According to r²SCAN, tetragonal IrPdIn₂ (#123) has an In 5p orbital occupancy per atom of 2.1 and an occupied In 5p band center relative to the Fermi level of -4.45 eV.
At the r²SCAN level, La3AuZn2 (P4/mmm) shows a La 5d orbital occupancy per atom of 2.5, an occupied La 5d band center relative to the Fermi level of -1.78 eV, a La 4f orbital occupancy per atom of 0.2, an occupied La 4f band center relative to the Fermi level of -1.30 eV, an Au 5d orbital occupancy per atom of 9.6 and an occupied Au 5d band center relative to the Fermi level of -4.92 eV.